DFT results

## CGaHf2 (space group R-3m, No. 166), (11-20) surface, 8.1 Å film
rev-vdW-DF2 results
remark: doubtful: it includes the strain energy of another functional's geometry
surface formation energy: 2.7 J m⁻²

## TaNb2C3 (space group P4/nmm), (100) surface, 7.9 Å film
HSE06 results
remark: doubtful: it includes the strain energy of another functional's geometry
surface formation energy: 3.5 J m⁻²

## CoCu4Ni5 (space group P4/mmm, No. 123), (110) surface, 7.0 Å film
WC results
remark: doubtful: it includes the strain energy of another functional's geometry
surface formation energy: 2.7 J m⁻²

## AsBaCaCdP (space group Cmc2_1, No. 36), (110) surface, 12.7 Å film
HSE06 results
remark: doubtful: it includes the strain energy of another functional's geometry
surface formation energy: 0.9 J m⁻²